Simulation summary

Q: What does r2SCAN give for Li3PaU2Se6 (space group C2/m)?
A: The average Li Bader charge is 0.91 e, the average Pa Bader charge is 1.91 e, the average U Bader charge is 1.73 e and the average Se Bader charge is -1.35 e.